| Formula | Symmetry | Case | experiment | Theory | Remark | Result |
|---|---|---|---|---|---|---|
| rhombohedral GaAl₃Sb₄ | R3m | (112̄0) slab, 6.5 Å thick | - | PBEsol | - | work function 4.8 eV |
| monoclinic GeSiO₄ | P2₁ | neutral Si_Ge, 24-atom supercell | - | PBEsol | - | mean outward shift of the defect site's first shell of neighbours -0.121 Å; largest shift of a host atom 0.142 Å |
| SiGeC2 | P31m | - | - | MACE-MPA-0+D3(BJ) (machine-learned potential) | - | energy of mixing from GeC and SiC in the P-6m2 structure -20.48 meV/atom |
| PbBi | - | film with its surfaces parallel to the (010) planes, thickness: approx. 13 Å, indexing: ordered cell | - | PBEsol | - | lattice constant a 3.390 Å; lattice constant b 8.257 Å; mean distance to the nearest neighbour 3.189 Å; height between the outermost atoms 11.29 Å |
| PbCdSSe | R3m | (11-20) surface, 4.0 Å film | - | HSE06@PBE | - | computed smallest direct gap 2.945 eV |
| hexagonal CdS | P6₃/mmc | (112̄0) slab, 7.6 Å thick | CdS (P63mc): electron affinity = 4.5 eV | HSEsol | - | electron affinity 4.4 eV |
| Pb3SSeTe | Imm2 | (010) surface, 6.3 Å film | - | PET-OMat-S (machine-learned potential) | - | surface energy 0.1 J/m² |
| GeS | - | Sb_Ge in a sheet, x_Sb = 12.5% | - | PBE | doubtful: the moment doesn't fit the electron count, so bands are partly filled on this k-mesh | net spin moment of the cell 0.555 μB; largest spin moment on one atom 0.267 μB |
| monoclinic In₂Al₂AsSb₃ | Pm | P_As (site 1 of 2), 1 of 4 replaced | - | r2SCAN | - | computed widest gap near the Fermi level 0.512 eV; computed gap between filled and empty levels 0.512 eV |
| orthorhombic YSc₂In₂N₅ | Imm2 | (010) slab, 4.6 Å thick | - | PBE | doubtful: it includes the strain energy of another functional's geometry | surface energy 0.9 J/m² |
| monoclinic TiAl | C2/m | Mg_Ti, 1 of 18 replaced | - | r2SCAN | - | substitution energy 1.0 eV |
| monoclinic ZrTiSe₄ | P2/m | atomically thin sheet, 1L | - | PET-OMAD-S (machine-learned potential) | doubtful: it includes the strain energy of another functional's geometry | energy of formation -1.2 eV per atom |